Calculated properties

crystal; system; functional; remark; result
Si–N bond cleavage in Si(NH₂)₂F-NHSiH₃ (silicon nitride cluster model) via acid hydrolysis with aqueous H₃O⁺; 3 extra explicit H2O, [etchant] = 1 M, associative pathway; PBE0-D3(BJ)/SMD//B3LYP-D4; this method missed its lab check; "ΔG of the reactant complex vs. separated reactants (25 °C) -7.6 kJ/mol; free energy of the Si–O bond-forming transition state TS1 relative to the isolated reactants at 25 °C 9.5 kJ/mol; relative free energy ΔG of the adduct IM1 at 25 °C (separated reactants taken as zero) -12.2 kJ/mol; Gibbs free energy of the second transition state (H transfer) relative to the separated reactants at 25 °C -13.7 kJ/mol; ΔG(separated reactants → adduct Int2) at 25 °C -22.9 kJ/mol; Gibbs energy of the third reaction intermediate (adduct) minus the summed Gibbs energies of the individual reactants at 25 °C -64.1 kJ/mol"
Ge–Ge bond-breaking reaction of N(CH₃)₄⁺/OH⁻ with GeH₂(GeH₃)-GeH₃, a cluster model for germanium, in water; extra explicit H2O: 3, etchant: 1 mol/L, preassociated, pathway: direct, no adduct; LC-ωPBE-D3(BJ)/SMD//B3LYP-D4; this method missed its lab check; "ΔG of the reactant complex vs. separated reactants (25 °C) 18.2 kJ/mol; ΔG of the intermediate vs. separated reactants (bond broken, new group bound to the center, 25 °C) 91.4 kJ/mol; Gibbs free energy of the second transition state (H transfer) relative to the separated reactants at 25 °C 107.2 kJ/mol; relative free energy of the product complex (PC) at 25 °C, with the sum of the isolated reactants set to zero 31.3 kJ/mol"